Computed values

[rigid-ion Morse (force field)] cubic perovskite SrSnO3: arithmetic mean of the Voigt and Reuss shear moduli = 92.97 GPa, Young's modulus (Voigt–Reuss–Hill average) = 232.5 GPa, elastic constant C11 = 288.4 GPa, elastic constant C12 = 88.64 GPa, elastic constant C44 = 88.63 GPa, Voigt-Reuss-Hill Poisson ratio ν_VRH = 0.250
[DFT (PBEsol)] GaAlP2 (Pmc21): arithmetic mean of the Voigt and Reuss shear moduli = 47.73 GPa, Young's modulus (Voigt–Reuss–Hill average) = 120.8 GPa
[Stillinger-Weber (force field)] ordered Zn0.5Cd0.25Hg0.25S (P-42m, tetragonal): arithmetic mean of the Voigt and Reuss shear moduli = 27.61 GPa, Young's modulus (Voigt–Reuss–Hill average) = 73.85 GPa, frequency of the highest optical mode at Γ in the computed cell = 445.5 1/cm, formation energy referenced to the P-43m phases of CdHg3S4 and Zn3CdS4 = 10.84 meV/atom, Voigt-Reuss-Hill Poisson ratio ν_VRH = 0.337, longitudinal wave speed cL in a polycrystal = 4.590 km/s
[SevenNet-0 (machine-learned potential)] Fe3Ni4 (C2/m): arithmetic mean of the Voigt and Reuss shear moduli = 39.36 GPa, Young's modulus (Voigt–Reuss–Hill average) = 101.3 GPa, Voigt-Reuss-Hill Poisson ratio ν_VRH = 0.287, longitudinal wave speed cL in a polycrystal = 3.902 km/s, polycrystalline transverse sound velocity = 2.132 km/s, θD from elastic constants = 318.1 K
[MEAM (force field)] MnFe2Ni9 (P4/mmm, tetragonal): arithmetic mean of the Voigt and Reuss shear moduli = 85.92 GPa, Young's modulus (Voigt–Reuss–Hill average) = 222.8 GPa, elastic constant C11 = 266.9 GPa, elastic constant C12 = 139.6 GPa, elastic constant C13 = 139.7 GPa, elastic constant C33 = 269.8 GPa
[PET-OMAD-S (machine-learned potential)] Zr3SnO8 (R-3): arithmetic mean of the Voigt and Reuss shear moduli = 87.78 GPa, Young's modulus (Voigt–Reuss–Hill average) = 231.9 GPa, Voigt-Reuss-Hill Poisson ratio ν_VRH = 0.321, longitudinal wave speed cL in a polycrystal = 7.269 km/s, polycrystalline transverse sound velocity = 3.735 km/s, θD from elastic constants = 552.6 K
[MACE-MPA-0 (machine-learned potential)] SnSiO4 (Pc): arithmetic mean of the Voigt and Reuss shear moduli = 18.00 GPa, Young's modulus (Voigt–Reuss–Hill average) = 42.13 GPa, Voigt-Reuss-Hill Poisson ratio ν_VRH = 0.171
[r2SCAN+D3(BJ)] ordered Cd0.5Hg0.5Se (P-4m2, tetragonal): arithmetic mean of the Voigt and Reuss shear moduli = 13.50 GPa, Young's modulus (Voigt–Reuss–Hill average) = 37.34 GPa, formation energy referenced to the F-43m phases of HgSe and CdSe = 4.287 meV/atom, Voigt-Reuss-Hill Poisson ratio ν_VRH = 0.383, longitudinal wave speed cL in a polycrystal = 3.242 km/s, polycrystalline transverse sound velocity = 1.410 km/s
[SevenNet-0+D3(BJ) (machine-learned potential)] Al3GaB2P6 (Pm): arithmetic mean of the Voigt and Reuss shear moduli = 35.43 GPa, Young's modulus (Voigt–Reuss–Hill average) = 95.08 GPa, frequency of the highest optical mode at Γ in the computed cell = 606.2 1/cm, formation energy referenced to the Pm phases of Ga2BP3 and Al2BP3 = 5.616 meV/atom, Voigt-Reuss-Hill Poisson ratio ν_VRH = 0.342, empirically predicted hardness HV = 5.350 GPa
[PET-OMAD-S (machine-learned potential)] Hf6C5N (C2/m, monoclinic): arithmetic mean of the Voigt and Reuss shear moduli = 168.9 GPa, Young's modulus (Voigt–Reuss–Hill average) = 409.2 GPa, Voigt-Reuss-Hill Poisson ratio ν_VRH = 0.211
[PET-OMAD-S (machine-learned potential)] TiTaGeSi3 (C2): arithmetic mean of the Voigt and Reuss shear moduli = 112.1 GPa, Young's modulus (Voigt–Reuss–Hill average) = 270.4 GPa, Voigt-Reuss-Hill Poisson ratio ν_VRH = 0.206, longitudinal wave speed cL in a polycrystal = 6.407 km/s, polycrystalline transverse sound velocity = 3.900 km/s, θD from elastic constants = 526.2 K
[PET-OMAD-S (machine-learned potential)] ordered Ge1.5Sn1.5N4 (R-3m, rhombohedral): arithmetic mean of the Voigt and Reuss shear moduli = 120.9 GPa, Young's modulus (Voigt–Reuss–Hill average) = 302.1 GPa, elastic constant C11 = 393.0 GPa, elastic constant C12 = 113.6 GPa, elastic constant C13 = 91.48 GPa, elastic constant C33 = 429.4 GPa
[PET-OMat-S (machine-learned potential)] Sb2SeTe2 (Pm): arithmetic mean of the Voigt and Reuss shear moduli = 7.41 GPa, Young's modulus (Voigt–Reuss–Hill average) = 18.72 GPa, Voigt-Reuss-Hill Poisson ratio ν_VRH = 0.263, longitudinal wave speed cL in a polycrystal = 2.007 km/s, polycrystalline transverse sound velocity = 1.139 km/s, θD from elastic constants = 116.9 K
[PET-OMat-S (machine-learned potential)] Ti4Fe3Co (Im-3m, cubic): arithmetic mean of the Voigt and Reuss shear moduli = 78.27 GPa, Young's modulus (Voigt–Reuss–Hill average) = 204.6 GPa, frequency of the highest optical mode at Γ in the computed cell = 300.2 1/cm, formation energy referenced to the Pm-3m phases of TiFe and TiCo = 3.981 meV/atom, Voigt-Reuss-Hill Poisson ratio ν_VRH = 0.307, longitudinal wave speed cL in a polycrystal = 6.480 km/s
[PBEsol+D3] GaP: arithmetic mean of the Voigt and Reuss shear moduli = 50.20 GPa, Young's modulus (Voigt–Reuss–Hill average) = 127.1 GPa, elastic constant C11 = 136.0 GPa, elastic constant C12 = 67.41 GPa, elastic constant C44 = 64.80 GPa, Voigt-Reuss-Hill Poisson ratio ν_VRH = 0.265 [lab value: shear modulus = 58 GPa (zincblende, isotropic polycrystal average), Young's modulus = 140 GPa, C11 = 141.2 GPa (zincblende, single crystal, 300 K, n-type, 1-8e16 cm-3), C12 = 62.03 GPa, C44 = 70.3 GPa (cubic), Poisson's ratio = 0.31 (single crystal)]
[PET-OMat-S (machine-learned potential)] Te5Se3 (I4/mmm, tetragonal): arithmetic mean of the Voigt and Reuss shear moduli = 13.35 GPa, Young's modulus (Voigt–Reuss–Hill average) = 37.22 GPa, frequency of the highest optical mode at Γ in the computed cell = 146.9 1/cm, Voigt-Reuss-Hill Poisson ratio ν_VRH = 0.394, longitudinal wave speed cL in a polycrystal = 3.480 km/s, polycrystalline transverse sound velocity = 1.457 km/s